alumina in No. 36 by r²SCAN → mean Bader charge (Al) 2.57 e, mean Bader charge (O) -1.72 e
Sn<sub>4</sub>AsTe<sub>3</sub> in No. 123 by r²SCAN+rVV10 → mean Bader charge (Sn) 0.68 e, mean Bader charge (As) -0.80 e, mean Bader charge (Te) -0.64 e
Ta4Rh5In in P4/mmm by r²SCAN → mean Bader charge (Ta) 1.14 e, mean Bader charge (Rh) -1.01 e, mean Bader charge (In) 0.53 e
La2IrAl3 in R-3m by r²SCAN → mean Bader charge (La) 1.17 e, mean Bader charge (Ir) -2.64 e, mean Bader charge (Al) 0.10 e
Cr<sub>3</sub>Nb<sub>3</sub>N in No. 227 by r²SCAN → mean Bader charge (Nb) 0.92 e, mean Bader charge (Cr) -0.33 e, mean Bader charge (N) -1.78 e
InTl<sub>3</sub>Cs<sub>2</sub>I<sub>6</sub> in No. 12 by r²SCAN+rVV10 → mean Bader charge (Cs) 0.80 e, mean Bader charge (Tl) 0.60 e, mean Bader charge (In) 0.64 e, mean Bader charge (I) -0.67 e
Co<sub>2</sub>Zr<sub>4</sub>N in No. 227 by r²SCAN → mean Bader charge (Zr) 1.29 e, mean Bader charge (Co) -1.62 e, mean Bader charge (N) -1.91 e
SnPdLi<sub>4</sub>O<sub>6</sub> in No. 5 by r²SCAN → mean Bader charge (Li) 0.90 e, mean Bader charge (Pd) 1.42 e, mean Bader charge (Sn) 2.50 e, mean Bader charge (O) -1.26 e
Fe5Ni4 in I4/mmm by r²SCAN → mean Bader charge (Fe) 0.26 e, mean Bader charge (Ni) -0.32 e
MnK<sub>4</sub>Br<sub>6</sub> in No. 167 by r²SCAN+U+rVV10 → mean Bader charge (K) 0.85 e, mean Bader charge (Mn) 1.35 e, mean Bader charge (Br) -0.79 e
Zn<sub>3</sub>Au<sub>4</sub>Ca<sub>2</sub>Ge in No. 115 by r²SCAN → mean Bader charge (Ca) 1.48 e, mean Bader charge (Au) -1.00 e, mean Bader charge (Zn) 0.32 e, mean Bader charge (Ge) 0.06 e
C12H12CdO6 in C2221 by r²SCAN+rVV10 → mean Bader charge (Cd) 1.39 e, mean Bader charge (H) 0.26 e, mean Bader charge (C) 0.25 e, mean Bader charge (O) -1.26 e
CeFe(PO4)2 in P-3 by r²SCAN+U → mean Bader charge (Ce) 2.29 e, mean Bader charge (Fe) 2.08 e, mean Bader charge (P) 3.89 e, mean Bader charge (O) -1.52 e
Ni6ZnAl3 in P21/m by r²SCAN → mean Bader charge (Ni) -0.98 e, mean Bader charge (Zn) 0.15 e, mean Bader charge (Al) 1.92 e
AlCuHf<sub>4</sub>N<sub>2</sub> in No. 187 by r²SCAN → mean Bader charge (Hf) 1.53 e, mean Bader charge (Cu) -1.32 e, mean Bader charge (Al) -0.86 e, mean Bader charge (N) -1.98 e
AlAuTe<sub>2</sub> in No. 2 by r²SCAN+rVV10 → mean Bader charge (Au) -0.52 e, mean Bader charge (Al) 2.02 e, mean Bader charge (Te) -0.75 e